## C11H11N5O7 (P-1)
r2SCAN+rVV10 shifted to the HSE06 gap results
refractive index n at 33° from [100] (λ = 589 nm): 1.51
refractive index (589 nm, 40° from c): 2.16
real part of the refractive index at 589 nm with the electric field 56° off the b axis: 2.33

## Sr2ErMoO6 (P21/c)
r2SCAN+U shifted to the HSE06 gap results
refractive index at 589 nm for light polarized nearly perpendicular to the ab plane: 1.36
refractive index nb at 589 nm: 1.82
refractive index n at 4° from [100] (λ = 589 nm): 1.90

## CsSrHoCl6 (P312)
r2SCAN+rVV10 shifted to the HSE06 gap results
no(589 nm): 1.62
c-axis refractive index at 589 nm: 1.61

## ZnInPS (R3m)
r2SCAN shifted to the HSE06 gap results
no(589 nm): 2.86
c-axis refractive index at 589 nm: 2.91

## K3LuAs2 (Ibam)
r2SCAN+rVV10 shifted to the HSE06 gap results
RI at 589 nm (along a): 2.62
refractive index nb at 589 nm: 2.68
c-axis refractive index at 589 nm: 2.82

## Li2TlBr3 (P-4m2)
r2SCAN shifted to the HSE06 gap+SOC results
no(589 nm): 2.02
c-axis refractive index at 589 nm: 2.00

## Sr2BiFeO5 (Cmc21)
r2SCAN+U shifted to the HSE06 gap results
RI at 589 nm (along a): 2.19
refractive index nb at 589 nm: 2.09
c-axis refractive index at 589 nm: 2.14

## Cs2Rb2HgSb2 (R-3m)
r2SCAN+rVV10 shifted to the HSE06 gap results
no(589 nm): 2.56
c-axis refractive index at 589 nm: 4.36

## LiTiF5 (C2/c)
r2SCAN shifted to the HSE06 gap results
c-axis refractive index at 589 nm: 1.48
refractive index nb at 589 nm: 1.57
n(589 nm) for E ⊥ bc: 1.58

## Fr2ThF6 (Immm)
r2SCAN shifted to the HSE06 gap+SOC results
RI at 589 nm (along a): 1.54
refractive index nb at 589 nm: 1.54
c-axis refractive index at 589 nm: 1.55

## K3SrNi2F9 (P-3m1)
r2SCAN+U shifted to the HSE06 gap results
no(589 nm): 1.47
c-axis refractive index at 589 nm: 1.48

## Cu7P12S9Br7 (P63mc)
r2SCAN shifted to the HSE06 gap results
no(589 nm): 2.72
c-axis refractive index at 589 nm: 2.47

## (NH4)2CdNi(SCN)6 (P21/c)
r2SCAN+rVV10 shifted to the HSE06 gap results
refractive index nb at 589 nm: 1.84
refractive index (589 nm, 13° from c): 1.86
refractive index n at 19° from [100] (λ = 589 nm): 2.01

## Tl3Ca2Cl7 (Cmmm)
r2SCAN+rVV10 shifted to the HSE06 gap results
RI at 589 nm (along a): 1.92
refractive index nb at 589 nm: 1.92
c-axis refractive index at 589 nm: 1.95

## Cs2PaNp3O12 (P-1)
r2SCAN shifted to the HSE06 gap results
real part of the refractive index at 589 nm with the electric field 26° off the b axis: 2.00
refractive index n at 54° from [100] (λ = 589 nm): 2.02
refractive index (589 nm, 26° from c): 2.03

## Ag3AsO4 (C2/c)
r2SCAN shifted to the HSE06 gap results
refractive index n at 45° from [100] (λ = 589 nm): 2.26
refractive index nb at 589 nm: 2.37
refractive index (589 nm, 20° from c): 2.37

## Ag2PdCl6 (Pnnm)
r2SCAN shifted to the HSE06 gap results
RI at 589 nm (along a): 2.15
refractive index nb at 589 nm: 2.77
c-axis refractive index at 589 nm: 3.33

## AlNbBr8 (Cmcm)
r2SCAN+rVV10 shifted to the HSE06 gap results
RI at 589 nm (along a): 2.30
refractive index nb at 589 nm: 2.19
c-axis refractive index at 589 nm: 2.42

## Rb2Mo(O2)4 (P21/c)
r2SCAN shifted to the HSE06 gap results
refractive index (589 nm, 5° from c): 1.81
refractive index nb at 589 nm: 1.81
refractive index at 589 nm nearly parallel to a*: 1.83

## RbC4O3SF9 (P21/c)
r2SCAN+rVV10 shifted to the HSE06 gap results
refractive index at 589 nm normal to the ab plane: 1.47
refractive index nb at 589 nm: 1.48
RI at 589 nm (along a): 1.50

## Ba3AlS4Br (Pnma)
r2SCAN+rVV10 shifted to the HSE06 gap results
RI at 589 nm (along a): 2.18
refractive index nb at 589 nm: 2.21
c-axis refractive index at 589 nm: 2.17

## BiFeVO5 (P-1)
r2SCAN+U shifted to the HSE06 gap results
refractive index (589 nm, 50° from c): 2.33
real part of the refractive index at 589 nm with the electric field 27° off the b axis: 2.41
refractive index n at 38° from [100] (λ = 589 nm): 2.46

## NaIn(TeO3)2 (Pbca)
r2SCAN shifted to the HSE06 gap results
RI at 589 nm (along a): 2.03
refractive index nb at 589 nm: 2.01
c-axis refractive index at 589 nm: 2.02

## LaZnSbO (R-3m)
r2SCAN shifted to the HSE06 gap results
no(589 nm): 3.74
c-axis refractive index at 589 nm: 3.93